{"compound": "aqueous [Sc(HO2)(OH)(H2O)4]⁺", "system": "distorted pentagonal bipyramidal, singlet, ligand bound by 1 O and 1 OH, protonated at coordinated O; ligand, in any protonation state: peroxide", "method": "ωB97M-V/SMD//B3LYP-D4 with no outer waters", "intrinsic atomic orbital (IAO) charge of the Sc atom [e]": 1.37, "sum of IAO partial charges over the atoms of the HO2 ligand [e]": -0.51, "average H2O ligand charge (IAO) [e]": 0.17, "IAO partial charge of the OH ligand [e]": -0.53, "IAO charge on the most positive H [e]": 0.437}